stannite Cu₂CdSnS₄, antisite tin on the copper sublattice, at the chemical potential limit most favorable to the defect | r2SCAN with HSE06 band edges (remark: further charges may be stable) | E_f(q = +3, EF = E_VBM) 0.72 eV | E_f(q = +2, EF = E_VBM) 0.76 eV | E_f(q = +1, EF = E_VBM) 0.99 eV | E_f(q = 0, EF = E_VBM) 2.04 eV